{"compound": "RuThTe(001) slab", "space_group": "P4/nmm", "method": "r2SCAN+rVV10", "electron work function [eV]": 5.20}
{"compound": "tetragonal BaNi2As2", "space_group": "I4/mmm", "system": "(103) surface, no spin", "method": "PBE", "electron work function [eV]": 3.57}
{"compound": "rutile tantalum dioxide(100) slab", "method": "r²SCAN", "electron work function [eV]": 4.42}
{"compound": "Pt₂Ti(001) slab", "space_group": "I4/mmm", "method": "r²SCAN", "electron work function [eV]": 4.91}
{"compound": "α-protactinium(310) slab", "method": "r²SCAN", "electron work function [eV]": 3.35}
{"compound": "SnGaIrLaSi(101) slab", "space_group": "P4/nmm", "method": "r²SCAN", "electron work function [eV]": 3.28}
{"compound": "B19 CdAu(011) slab", "method": "PBE", "electron work function [eV]": 4.40}
{"compound": "Li2Y2Cu2P3", "space_group": "P-3m1", "system": "(0001) surface", "method": "r²SCAN", "electron work function [eV]": 1.66}